GeO8Si2W (C2/m) (uniaxially strained by +1% along [010]) was studied in GGA-PBEsol, where its mean atomic volume equals 9 Å^3/atom.